TiMo2S5Se, freestanding sheet by rMS-RPBEl (remark: doubtful) => electron affinity (EA) 5.67 eV
monoclinic GaAlSSe2 (No. 9) by r²SCAN => atomic volume 24.3 A^3/atom
SiS2, (010) film, about 12 Å thick, with Te for the outermost S by HISS => theoretical bandgap 2.88 eV
monoclinic In2Te(001) surface (No. 12), 12.4-Å-thick slab by r²SCAN => electronic density of states near the Fermi level (within about 0.2 eV) 0.210 states/eV per atom